Task: estimate the r2SCAN result for a tetragonal MgMnSi(100) slab in P4/nmm (7.6 Å thick film).
Answer: net spin moment 1.19 μB per atom

Task: estimate the LDA result for the (111) surface of Co3Ni in Pm-3m (10.0 Å film).
Answer: net spin moment 1.37 μB per atom

Task: estimate the PBEsol+SOC result for tetragonal Fe5Al4Si in P4/mmm.
Answer: net spin moment 0.25 μB per atom

Q: What does HSE06 give for a monoclinic Mn3Zn2Ga2(100) slab in C2/m (9.0 Å thick film)?
A: The net spin moment is 1.55 μB per atom.

Q: What does r2SCAN+rVV10 give for the (010) surface of VPd5 in Cmmm (11.4 Å film)?
A: The net spin moment is 0.20 μB per atom.

Q: What does HSEsol give for a tetragonal Mn2Fe3Pt2Ni3(110) slab in P4mm (3.7 Å thick film) (remark: not the ground state)?
A: The net spin moment is 2.24 μB per atom.

Q: What does HSE03 give for an orthorhombic Fe4PdNi5(110) slab in Pmmm (8.2 Å thick film)?
A: The net spin moment is 1.68 μB per atom.

Q: What does TASK give for a sheet of VP2S6 in R3 (2 layers)?
A: The net spin moment is 0.11 μB per atom.

Q: What does r2SCAN give for tetragonal ordered UNI0.5Cl0.5 in P4mm?
A: The net spin moment is 0.67 μB per atom.

Task: estimate the LDA+U result for a monoclinic LiFeSn2O6(001) slab in C2/c (5.5 Å thick film) (remark: not the ground state).
Answer: net spin moment 0.50 μB per atom

Task: estimate the HSE06 result for orthorhombic SrPb3TiVO8 in Amm2.
Answer: net spin moment 0.07 μB per atom

Q: What does HSE06+D3(BJ) give for monoclinic ordered Zr0.5Ti0.5NbI6 in C2/m?
A: The net spin moment is 0.25 μB per atom.

Task: estimate the PBEsol result for rhombohedral PdCoNiRhO6 in R3.
Answer: net spin moment 0.19 μB per atom

Q: What does r2SCAN give for the (110) surface of FePd4 in I4/m (8.6 Å film)?
A: The net spin moment is 0.93 μB per atom.

Q: What does PBEsol give for the (10-10) surface of Fe4Co in P-3m1 (8.4 Å film) (remark: doubtful)?
A: The net spin moment is 0.63 μB per atom.

Task: estimate the PBEsol result for Zr2Rh3Ni3 in Pmmm.
Answer: net spin moment 0.12 μB per atom